Crystal; Space group; Case; Functional; Remark; ²⁹Si isotropic hyperfine coupling constant [MHz]; b(²⁹Si) (A∥ = a + 2b) [MHz]
diamond cubic Si; Fd-3m; C on Si's site next to interstitial C, charge -1, spin 1/2, about C2v symmetry, nucleus: Si with 4 Si at 2.34 to 2.35 Å, 4.43 Å from the atom with the most spin, mean of 4 alike; r2SCAN on HSE06 geometries; the isotropic part lacks core polarization; -6.85; -1.37
alpha-quartz SiO2; P3_221; Si-site Sn neighboring the O vacancy, charge +1, spin 1/2, about C1 symmetry, nucleus: Si with 4 O at 1.60 to 1.62 Å, 3.31 Å from the atom with the most spin; DFT-HSE06; "this charge is never the stable one; the isotropic part lacks core polarization"; -22.9; -2.06